DFT results

bare buckled-dimer Ge(100), p(2×2) cell, following nitrogen adsorption to 6.3 × 10¹⁴ cm⁻², cell area 1.28 nm² by HSE06//r2SCAN+rVV10 (remark: a rebuilt layer, which a real surface needn't reach; r2SCAN+rVV10 missed its lab check on level shifts) → vacuum level shift relative to the unmodified surface, referenced to the electrostatic potential deep in the slab -0.09 eV
hydroxylated β-Ga2O3(010) surface (5.8 terminal OH nm⁻², 5.8 bridging OH nm⁻²) after substitution of F for 0.7 OH nm⁻², cell area 1.37 nm² by RPBE//r2SCAN+rVV10 → vacuum level shift relative to the unmodified surface, referenced to the electrostatic potential deep in the slab 0.25 eV
w-ZnO(10-10) (wurtzite) following HF adsorption on the clean surface to θ = 0.7 nm⁻², cell area 1.34 nm² by HSE06//r2SCAN+rVV10 → vacuum level shift relative to the unmodified surface, referenced to the electrostatic potential deep in the slab 0.06 eV
hydroxylated monoclinic HfO2(-111) with 2.3 terminal and 2.3 bridging OH per nm², after adsorption of 3.1 HCl per nm², cell area 1.31 nm² by RPBE//r2SCAN+rVV10 (remark: a rebuilt layer, which a real surface needn't reach) → vacuum level shift relative to the unmodified surface, referenced to the electrostatic potential deep in the slab 0.59 eV